Relaxed structures from a DFT study of Co on C's site at the 90° Shockley partial in C (Fd-3m)

They can include metastable forms and reference structures, such as a clean host or a free molecule. Learned potentials proposed many of the starting structures, and made any amorphous part.

The defect in the dipole's cell (C575Co, net moment 1 μB), relaxed in r2SCAN:
576
Lattice="12.3639 -12.4029 0.0097 13.8274 12.4029 -0.0127 0 0 10.0687" pbc="T T T"
C 12.924 -10.568 0.019
C 14.336 -10.037 0.019
C 9.911 -8.521 0.014
C 14.277 -8.493 0.013
C 11.363 -7.992 0.014
C 15.7 -7.962 0.009
C 6.92 -6.464 0.012
C 11.339 -6.439 0.01
C 15.687 -6.437 0.006
C 8.394 -5.927 0.004
C 12.798 -5.925 0.009
C 12.819 -4.38 0.007
C 17.141 -4.416 0.002
C 14.285 -3.873 0.005
C 18.583 -3.936 0.01
C 5.402 -3.849 0.004
C 9.897 -3.843 0.005
C 18.621 -2.411 0.01
C 22.82 -2.409 0.008
C 9.959 -2.288 0.008
C 14.355 -2.33 0.002
C 2.361 -1.814 0.018
C 11.477 -1.79 0.006
C 2.198 -0.247 0.036
C 11.629 -0.244 0.016
C 0.71 0.265 0.021
C 4.982 0.317 0.048
C 13.116 0.259 0.002
C 13.255 1.805 0.004
C 22.365 1.769 0.014
C 4.834 1.892 0.007
C 8.998 1.93 0.017
C 19.255 2.221 0.014
C 14.746 2.312 0
C 23.809 2.332 0.008
C 10.431 2.377 0.005
C 19.268 3.812 0.008
C 10.486 3.902 0.004
C 14.818 3.858 0.001
C 20.758 4.349 0.005
C 11.934 4.396 0.002
C 16.303 4.363 0.001
C 7.638 5.949 -0.005
C 11.955 5.928 0.003
C 16.319 5.921 0.001
C 9.079 6.44 0.009
C 13.401 6.441 0.001
C 17.789 6.443 0.002
C 9.073 7.952 0.019
C 13.383 7.983 0.001
C 17.768 8.009 -0.001
C 10.497 8.47 0.001
C 14.821 8.506 0
C 14.757 10.053 0.001
C 11.853 10.545 -0.006
C 20.046 -1.995 0.051
C 8.776 0.447 0.173
Co 20.521 -0.239 0.36
C 7.274 0.458 0.842
C 6.947 1.945 1.139
C 7.662 -3.814 1.234
C 7.674 -2.233 1.204
C 9.263 -1.74 1.249
C 15.294 0.239 1.238
C 8.327 2.476 1.248
C 5.482 4.459 1.23
C 10.752 -10.585 1.276
C 12.177 -10.05 1.276
C 12.109 -8.504 1.272
C 16.425 -8.47 1.261
C 9.151 -8.024 1.273
C 13.545 -7.981 1.271
C 9.13 -6.449 1.267
C 13.525 -6.44 1.267
C 17.842 -6.438 1.253
C 19.285 -5.953 1.263
C 6.18 -5.939 1.27
C 10.603 -5.925 1.269
C 14.97 -5.926 1.265
C 19.29 -4.451 1.272
C 10.618 -4.365 1.267
C 14.99 -4.392 1.263
C 6.17 -4.348 1.26
C 20.721 -3.953 1.308
C 12.102 -3.86 1.266
C 16.441 -3.897 1.261
C 16.502 -2.36 1.259
C 20.708 -2.431 1.336
C 3.131 -2.321 1.277
C 12.171 -2.314 1.266
C 17.953 -1.89 1.266
C 22.133 -1.928 1.295
C 4.59 -1.761 1.284
C 13.661 -1.809 1.26
C 22.07 -0.428 1.271
C 13.797 -0.264 1.253
C 18.093 -0.334 1.253
C 4.438 -0.199 1.345
C 9.516 -0.19 1.311
C 24.748 0.247 1.261
C 2.894 0.293 1.307
C 10.973 0.282 1.282
C 19.917 1.705 1.331
C 11.102 1.832 1.267
C 15.449 1.782 1.252
C 2.714 1.855 1.271
C 21.548 2.225 1.281
C 12.566 2.329 1.263
C 16.979 2.273 1.253
C 4.101 2.404 1.26
C 17.033 3.833 1.258
C 21.497 3.821 1.266
C 12.637 3.872 1.261
C 8.347 3.961 1.256
C 18.53 4.337 1.27
C 9.785 4.427 1.261
C 14.103 4.379 1.259
C 9.799 5.939 1.265
C 14.126 5.925 1.259
C 18.534 5.923 1.262
C 11.237 6.442 1.261
C 15.586 6.441 1.259
C 11.224 7.968 1.263
C 15.566 7.994 1.259
C 12.649 8.494 1.26
C 17.021 8.527 1.259
C 12.592 10.035 1.258
C 14.004 10.568 1.259
C 13.859 12.139 1.259
C 19.481 0.167 1.652
C 7.371 -0.158 2.317
C 6.207 2.47 2.435
C 12.928 -10.567 2.536
C 14.339 -10.034 2.536
C 9.912 -8.524 2.531
C 14.278 -8.494 2.53
C 11.363 -7.993 2.53
C 15.701 -7.968 2.525
C 6.919 -6.464 2.528
C 11.34 -6.441 2.527
C 15.686 -6.443 2.523
C 8.392 -5.923 2.522
C 12.798 -5.926 2.526
C 17.123 -5.939 2.516
C 12.818 -4.381 2.524
C 17.135 -4.429 2.521
C 8.396 -4.339 2.512
C 18.574 -3.962 2.525
C 14.282 -3.875 2.521
C 5.433 -3.819 2.523
C 9.891 -3.836 2.525
C 18.589 -2.477 2.536
C 22.835 -2.417 2.543
C 9.943 -2.278 2.53
C 14.35 -2.333 2.518
C 5.391 -2.22 2.516
C 2.353 -1.817 2.531
C 11.47 -1.786 2.53
C 15.812 -1.838 2.515
C 7.021 -1.698 2.451
C 15.932 -0.289 2.506
C 24.085 -0.287 2.526
C 2.192 -0.246 2.542
C 11.621 -0.243 2.544
C 17.38 0.179 2.489
C 22.585 0.206 2.513
C 0.716 0.265 2.529
C 13.117 0.261 2.527
C 17.65 1.737 2.538
C 13.256 1.806 2.52
C 22.36 1.766 2.522
C 4.809 1.942 2.526
C 8.967 1.879 2.515
C 14.747 2.312 2.515
C 23.809 2.328 2.519
C 10.416 2.354 2.523
C 10.478 3.892 2.52
C 14.819 3.859 2.516
C 6.203 3.966 2.471
C 20.758 4.349 2.527
C 11.93 4.389 2.519
C 16.305 4.364 2.516
C 7.633 4.455 2.507
C 11.953 5.923 2.519
C 16.322 5.925 2.516
C 7.639 5.955 2.517
C 9.081 6.44 2.527
C 13.4 6.438 2.518
C 17.796 6.449 2.518
C 9.078 7.947 2.541
C 13.383 7.98 2.518
C 17.779 8.026 2.515
C 10.504 8.464 2.531
C 14.82 8.504 2.517
C 14.755 10.051 2.517
C 11.861 10.545 2.523
C 19.965 -1.939 2.649
C 8.823 0.318 2.552
C 19.255 2.239 2.584
C 19.263 3.818 2.55
C 5.031 0.445 2.699
C 19.607 -0.446 3.016
C 6.521 0.453 3.376
C 18.112 -0.454 3.642
C 6.85 1.933 3.67
C 10.752 -10.587 3.793
C 12.177 -10.051 3.794
C 12.108 -8.505 3.79
C 16.424 -8.465 3.788
C 9.161 -8.007 3.79
C 13.544 -7.983 3.788
C 9.137 -6.442 3.783
C 13.523 -6.442 3.785
C 17.844 -6.439 3.772
C 6.178 -5.939 3.785
C 10.606 -5.922 3.784
C 14.967 -5.93 3.782
C 19.285 -5.95 3.784
C 6.17 -4.35 3.78
C 10.62 -4.365 3.783
C 14.986 -4.399 3.781
C 19.291 -4.447 3.792
C 20.726 -3.958 3.814
C 12.103 -3.86 3.782
C 16.431 -3.908 3.778
C 7.658 -3.815 3.77
C 20.716 -2.452 3.847
C 16.48 -2.385 3.778
C 3.121 -2.33 3.783
C 12.173 -2.315 3.783
C 7.666 -2.23 3.752
C 17.909 -1.939 3.77
C 22.096 -1.897 3.788
C 4.559 -1.762 3.78
C 13.66 -1.809 3.778
C 9.225 -1.74 3.809
C 13.794 -0.262 3.781
C 21.966 -0.321 3.764
C 4.289 -0.192 3.842
C 15.274 0.241 3.768
C 24.764 0.246 3.778
C 2.844 0.287 3.81
C 10.924 0.289 3.816
C 11.093 1.832 3.786
C 15.435 1.788 3.776
C 2.71 1.859 3.789
C 12.564 2.327 3.779
C 16.955 2.289 3.774
C 21.593 2.295 3.798
C 4.101 2.419 3.787
C 8.292 2.394 3.757
C 17.023 3.843 3.777
C 8.33 3.923 3.765
C 12.636 3.871 3.778
C 21.528 3.851 3.784
C 9.776 4.408 3.776
C 14.103 4.378 3.776
C 18.522 4.352 3.789
C 5.485 4.455 3.751
C 9.794 5.927 3.781
C 14.126 5.923 3.776
C 18.53 5.929 3.78
C 11.237 6.431 3.779
C 15.585 6.439 3.775
C 11.227 7.955 3.78
C 15.565 7.991 3.774
C 12.652 8.489 3.778
C 17.017 8.523 3.773
C 12.598 10.032 3.778
C 14.011 10.566 3.778
C 13.874 12.138 3.776
C 9.37 -0.194 3.857
C 20.135 1.73 3.859
C 20.504 0.181 4.004
C 6.429 -0.178 4.831
C 9.913 -8.523 5.05
C 14.278 -8.493 5.048
C 11.363 -7.992 5.049
C 15.701 -7.961 5.043
C 6.919 -6.462 5.046
C 11.339 -6.44 5.045
C 15.688 -6.436 5.041
C 8.394 -5.926 5.038
C 12.798 -5.925 5.044
C 17.128 -5.931 5.034
C 12.817 -4.38 5.042
C 17.144 -4.412 5.038
C 8.4 -4.349 5.028
C 14.282 -3.874 5.039
C 18.592 -3.929 5.048
C 5.401 -3.848 5.038
C 9.896 -3.842 5.04
C 22.827 -2.422 5.04
C 5.343 -2.292 5.029
C 9.959 -2.288 5.042
C 14.349 -2.331 5.037
C 11.476 -1.79 5.04
C 15.816 -1.837 5.029
C 6.797 -1.724 4.963
C 15.974 -0.291 5
C 24.095 -0.289 5.029
C 17.512 0.189 4.956
C 22.644 0.188 5.002
C 13.111 0.26 5.037
C 17.684 1.739 5.004
C 13.252 1.806 5.038
C 22.374 1.762 5.049
C 4.834 1.892 5.042
C 14.741 2.314 5.034
C 23.813 2.33 5.045
C 6.208 2.45 4.967
C 10.431 2.376 5.039
C 19.264 3.819 5.044
C 10.487 3.901 5.037
C 14.815 3.859 5.035
C 6.198 3.955 5
C 7.632 4.443 5.021
C 11.934 4.394 5.037
C 16.3 4.366 5.035
C 20.756 4.352 5.039
C 7.639 5.945 5.029
C 11.956 5.925 5.037
C 16.318 5.923 5.035
C 9.081 6.434 5.042
C 13.402 6.439 5.036
C 17.788 6.446 5.036
C 13.385 7.98 5.036
C 17.768 8.011 5.032
C 10.503 8.46 5.034
C 14.823 8.505 5.035
C 14.76 10.051 5.037
C 11.858 10.541 5.032
C 12.929 -10.568 5.056
C 14.339 -10.036 5.054
C 18.625 -2.402 5.055
C 20.073 -1.938 5.138
C 2.363 -1.815 5.054
C 2.201 -0.247 5.073
C 11.627 -0.244 5.05
C 0.718 0.264 5.06
C 4.982 0.317 5.082
C 8.998 1.929 5.051
C 19.254 2.235 5.057
C 9.076 7.943 5.053
C 8.776 0.447 5.208
C 20.398 -0.454 5.429
C 7.274 0.458 5.877
C 21.899 -0.447 6.142
C 7.674 -2.233 6.238
C 18.068 -0.322 6.24
C 6.947 1.944 6.173
C 10.754 -10.587 6.309
C 12.178 -10.051 6.311
C 12.109 -8.505 6.307
C 16.425 -8.47 6.296
C 9.148 -8.026 6.306
C 13.545 -7.982 6.305
C 9.129 -6.449 6.3
C 13.524 -6.44 6.302
C 17.841 -6.441 6.287
C 19.284 -5.959 6.296
C 6.179 -5.937 6.303
C 10.602 -5.926 6.303
C 14.969 -5.926 6.299
C 19.29 -4.461 6.304
C 10.617 -4.365 6.301
C 14.989 -4.392 6.297
C 6.17 -4.347 6.294
C 20.722 -3.975 6.338
C 12.101 -3.861 6.301
C 16.44 -3.896 6.294
C 7.662 -3.813 6.269
C 16.496 -2.359 6.289
C 3.131 -2.321 6.312
C 12.169 -2.314 6.301
C 17.943 -1.885 6.29
C 22.116 -1.946 6.297
C 4.591 -1.761 6.319
C 13.658 -1.809 6.296
C 9.263 -1.74 6.284
C 13.792 -0.263 6.289
C 9.516 -0.19 6.346
C 15.285 0.241 6.272
C 24.746 0.244 6.292
C 2.896 0.292 6.343
C 10.973 0.282 6.317
C 19.887 1.699 6.347
C 11.102 1.832 6.303
C 15.443 1.785 6.285
C 2.715 1.855 6.306
C 21.539 2.218 6.303
C 12.566 2.329 6.299
C 16.971 2.279 6.283
C 4.102 2.403 6.295
C 8.328 2.475 6.282
C 17.028 3.838 6.29
C 21.493 3.819 6.296
C 12.637 3.871 6.296
C 8.347 3.959 6.29
C 18.525 4.348 6.3
C 9.786 4.424 6.295
C 14.103 4.379 6.295
C 5.482 4.457 6.264
C 9.801 5.933 6.299
C 14.126 5.924 6.295
C 18.531 5.928 6.294
C 11.238 6.439 6.296
C 15.586 6.441 6.294
C 11.225 7.964 6.297
C 15.566 7.994 6.294
C 12.65 8.491 6.294
C 17.021 8.528 6.294
C 12.592 10.032 6.292
C 14.004 10.566 6.294
C 13.859 12.137 6.296
C 20.717 -2.48 6.37
C 4.439 -0.199 6.38
C 19.511 0.15 6.438
C 7.371 -0.158 7.351
C 17.122 -5.941 7.549
C 8.396 -4.339 7.546
C 15.813 -1.835 7.546
C 7.021 -1.698 7.486
C 15.938 -0.284 7.532
C 24.043 -0.294 7.525
C 17.395 0.188 7.496
C 22.515 0.2 7.492
C 22.348 1.764 7.538
C 23.803 2.323 7.547
C 6.206 2.469 7.469
C 6.203 3.965 7.505
C 7.632 4.453 7.541
C 17.778 8.026 7.55
C 11.85 10.545 7.547
C 12.927 -10.568 7.57
C 14.338 -10.035 7.571
C 9.908 -8.526 7.563
C 14.277 -8.494 7.564
C 11.361 -7.994 7.563
C 15.701 -7.969 7.559
C 6.919 -6.463 7.561
C 11.339 -6.442 7.561
C 15.686 -6.443 7.556
C 8.392 -5.923 7.555
C 12.798 -5.926 7.56
C 12.818 -4.381 7.558
C 17.134 -4.43 7.552
C 18.572 -3.966 7.553
C 14.283 -3.874 7.555
C 5.433 -3.819 7.558
C 9.891 -3.836 7.56
C 18.589 -2.482 7.554
C 22.823 -2.408 7.563
C 9.943 -2.278 7.565
C 14.35 -2.332 7.552
C 5.391 -2.22 7.551
C 19.975 -1.957 7.642
C 2.353 -1.817 7.566
C 11.47 -1.786 7.566
C 2.192 -0.246 7.577
C 11.622 -0.243 7.58
C 0.713 0.264 7.562
C 8.823 0.318 7.587
C 13.118 0.261 7.564
C 17.652 1.743 7.56
C 13.257 1.806 7.557
C 4.809 1.941 7.561
C 8.967 1.879 7.55
C 14.748 2.312 7.551
C 19.24 2.259 7.585
C 10.417 2.354 7.558
C 19.256 3.826 7.569
C 10.478 3.891 7.555
C 14.819 3.859 7.552
C 11.93 4.389 7.555
C 16.304 4.365 7.551
C 20.755 4.352 7.556
C 11.953 5.924 7.555
C 16.321 5.925 7.551
C 7.639 5.951 7.551
C 9.083 6.432 7.559
C 13.399 6.438 7.553
C 17.796 6.451 7.553
C 9.079 7.933 7.57
C 13.382 7.98 7.553
C 10.5 8.465 7.558
C 14.819 8.504 7.552
C 14.754 10.05 7.551
C 5.031 0.445 7.734
C 19.638 -0.467 7.851
C 6.521 0.453 8.411
C 18.139 -0.453 8.623
C 20.467 0.255 8.734
C 6.85 1.933 8.705
C 10.741 -10.589 8.822
C 12.172 -10.053 8.826
C 12.106 -8.506 8.823
C 16.423 -8.465 8.822
C 9.16 -8.007 8.822
C 13.543 -7.984 8.822
C 9.137 -6.442 8.816
C 13.523 -6.442 8.819
C 17.842 -6.441 8.806
C 19.283 -5.952 8.817
C 6.178 -5.941 8.82
C 10.606 -5.922 8.818
C 14.967 -5.929 8.816
C 19.288 -4.452 8.822
C 6.17 -4.351 8.814
C 10.621 -4.365 8.817
C 14.987 -4.398 8.814
C 20.725 -3.971 8.834
C 12.104 -3.86 8.817
C 16.433 -3.906 8.81
C 7.658 -3.815 8.804
C 16.487 -2.38 8.806
C 3.12 -2.33 8.818
C 12.175 -2.315 8.818
C 7.666 -2.23 8.786
C 17.922 -1.933 8.787
C 22.079 -1.901 8.809
C 4.558 -1.763 8.815
C 13.664 -1.808 8.813
C 9.225 -1.74 8.843
C 13.803 -0.263 8.816
C 21.919 -0.33 8.774
C 15.291 0.241 8.802
C 24.735 0.247 8.797
C 2.843 0.286 8.844
C 11.093 1.832 8.821
C 15.443 1.786 8.811
C 20.114 1.753 8.811
C 2.709 1.858 8.823
C 12.565 2.327 8.814
C 16.962 2.284 8.808
C 21.586 2.302 8.814
C 4.101 2.418 8.822
C 8.292 2.395 8.792
C 17.026 3.841 8.812
C 8.33 3.924 8.8
C 12.636 3.871 8.813
C 21.527 3.853 8.814
C 18.523 4.35 8.82
C 9.776 4.408 8.812
C 14.104 4.378 8.811
C 5.484 4.454 8.785
C 9.794 5.928 8.817
C 14.125 5.924 8.811
C 18.531 5.927 8.814
C 11.235 6.435 8.813
C 15.585 6.439 8.811
C 11.222 7.962 8.813
C 15.564 7.991 8.809
C 12.648 8.492 8.811
C 17.016 8.523 8.808
C 12.591 10.036 8.808
C 14.005 10.568 8.809
C 13.861 12.137 8.802
C 20.706 -2.472 8.857
C 4.289 -0.192 8.877
C 9.37 -0.194 8.892
C 10.924 0.289 8.852
C 6.429 -0.178 9.865
C 6.797 -1.724 9.997
C 15.999 -0.294 10.036
C 17.565 0.189 9.998
C 17.702 1.734 10.041
C 6.208 2.45 10.002
C 6.198 3.956 10.034
C 17.126 -5.933 10.068
C 8.4 -4.349 10.062
C 5.343 -2.292 10.063
C 15.828 -1.836 10.063
C 24.089 -0.289 10.055
C 22.624 0.201 10.063
C 7.632 4.445 10.056
